We ran SevenNet-0 (machine-learned potential) on TlHSnF₆ [P1] (remark: without LO-TO splitting) and found that its highest phonon wavenumber at q = 0 (without LO–TO splitting) is 1516 cm^-1.
When Mg2La2Au2Si3Ge [C2] is calculated with r²SCAN (remark: without LO-TO splitting), the highest phonon wavenumber at q = 0 (without LO–TO splitting) is 420 cm^-1.
We ran MACE-MPA-0 (machine-learned potential) on Pd₅Ti₃ [P4/mmm] (remark: without LO-TO splitting) and found that its highest phonon wavenumber at q = 0 (without LO–TO splitting) is 227 cm^-1.
We ran HSE06 on W₅Nb₂ [R3̄m] (biaxially strained by +1% in the (0001) plane) (remark: doubtful: differences from other cells or methods may come from unequal k-meshes, smearings or other settings; without LO-TO splitting) and found that its highest phonon wavenumber at q = 0 (without LO–TO splitting) is 251 cm^-1.
We ran PBEsol+D3 on Hg₂Pb₂Se₃Te [R3m] (remark: without LO-TO splitting) and found that its highest phonon wavenumber at q = 0 (without LO–TO splitting) is 183 cm^-1.
We ran HSE06+D3 on PtS₂Cl₂ [C2/m] (+2.4% strain along the [010] axis, no transverse cell relaxation) (remark: without LO-TO splitting) and found that its highest phonon wavenumber at q = 0 (without LO–TO splitting) is 481 cm^-1.
When CdHg3ZnS5 [R3m] (at 1.5 GPa) is calculated with Stillinger-Weber (force field) (remark: without LO-TO splitting), the highest phonon wavenumber at q = 0 (without LO–TO splitting) is 458 cm^-1.
When InSrCsI₆ [P312] is calculated with r2SCAN+D3(BJ) (remark: without LO-TO splitting), the highest phonon wavenumber at q = 0 (without LO–TO splitting) is 147 cm^-1.
We ran GGA-PBEsol on NiPt₂Fe [P4/mmm] (under uniaxial strain of -2.25% in the [001] direction) (remark: without LO-TO splitting) and found that its highest phonon wavenumber at q = 0 (without LO–TO splitting) is 243 cm^-1.
We ran PET-MAD-S 1.6 (machine-learned potential) on GaScF₆ [Fm3̄m] (remark: without LO-TO splitting) and found that its highest phonon wavenumber at q = 0 (without LO–TO splitting) is 672 cm^-1.
When CuK₃O₂ [Ibam] is calculated with SevenNet-l3i5 (machine-learned potential) (remark: without LO-TO splitting), the highest phonon wavenumber at q = 0 (without LO–TO splitting) is 504 cm^-1.
When MoNb₅ [Cmmm] (under uniaxial strain of -2.4% in the [010] direction) is calculated with r²SCAN (remark: without LO-TO splitting), the highest phonon wavenumber at q = 0 (without LO–TO splitting) is 233 cm^-1.
When hexagonal diamond Sn [P63/mmc] (-0.5% biaxial strain in the (0001) plane) is calculated with r²SCAN (remark: without LO-TO splitting), the highest phonon wavenumber at q = 0 (without LO–TO splitting) is 194 cm^-1. Experiment gives unstrained Sn (β-Sn, I41/amd) a highest zone-centre phonon of 132.5 cm⁻¹ (Γ5 mode, neutron scattering).
When Sc₂Rb₂F₄Br₃Cl [I4mm] (biaxially strained by -4.5% in the (001) plane) is calculated with r²SCAN (remark: without LO-TO splitting), the highest phonon wavenumber at q = 0 (without LO–TO splitting) is 712 cm^-1.
We ran GGA-PBEsol on NbHfLuO₆ [P3̄1c] (remark: without LO-TO splitting) and found that its highest phonon wavenumber at q = 0 (without LO–TO splitting) is 717 cm^-1.
When GdTeF [P4/nmm] is calculated with GGA-PBEsol (remark: without LO-TO splitting), the highest phonon wavenumber at q = 0 (without LO–TO splitting) is 265 cm^-1.